Simulation summary

[r2SCAN+rVV10] TMS-functionalized α-cristobalite SiO₂(101) with 2.4 O-TMS and 2.4 OH per nm², Al atom (bonded to 3 Cl, and to O of the surface) of intact adsorbed AlCl3, θ = 0.61 nm⁻² (remark: one of several forms of this termination): shortest bond length Al-Cl = 2.10 Å, longest bond length Al-Cl = 2.12 Å, bond length Al-O (to the surface) = 1.89 Å, height above the adsorbate-free surface's top heavy atom = -1.7 Å
[r2SCAN+rVV10] NH₂/NH-terminated a-Si₃N₄ (4.3 NH₂ nm⁻², 4.3 NH nm⁻²), Al atom (bonded to 3 Cl, and to N of the surface) of intact adsorbed AlCl3, θ = 0.86 nm⁻² (remark: one small patch, and a learned potential made the glass; the surface is metastable, as it has a lower form): shortest bond length Al-Cl = 2.11 Å, longest bond length Al-Cl = 2.15 Å, bond length Al-N (to the surface) = 1.91 Å, height above the adsorbate-free surface's top heavy atom = 0.8 Å